Computed values

1. gaseous TaF4(NH2): PBE0-D3(BJ) shortest Ta–F bond distance between the central atom and a ligand 1.857 Å, upper end of the range of central Ta to ligand F distances 1.877 Å, distance from the central Ta to the ligand N atom 1.941 Å, intrinsic atomic orbital charge on the central Ta 2.13 e, QTAIM charge on the central Ta 3.14 e
2. gaseous TaF5(OMe2), name: (dimethyl ether)pentafluorotantalum: ωB97X-D3(BJ) shortest Ta–F bond length (central atom to ligand) 1.852 Å, longest Ta–F distance from the central atom to a ligand 1.887 Å, Ta-O internuclear distance 2.228 Å, F-Ta-F bond angle (min.) 88 degrees, largest fluorine–tantalum–fluorine bond angle 164 degrees, smallest ∠(F–Ta–O) 82 degrees
3. gaseous TaF5(OH2): PBE0-D3(BJ) shortest Ta–F bond distance between the central atom and a ligand 1.839 Å, upper end of the range of central Ta to ligand F distances 1.877 Å, distance from the central Ta to the ligand O atom 2.267 Å, intrinsic atomic orbital charge on the central Ta 2.22 e, QTAIM charge on the central Ta 3.28 e
4. gaseous TaF3(OH)⁻, singlet, anion of: trifluoro(hydroxo)tantalum: ωB97X-D3(BJ) shortest Ta–F bond length (central atom to ligand) 1.914 Å, longest Ta–F distance from the central atom to a ligand 1.932 Å, Ta-O internuclear distance 1.957 Å, F-Ta-F bond angle (min.) 89 degrees, largest fluorine–tantalum–fluorine bond angle 179 degrees, smallest ∠(F–Ta–O) 88 degrees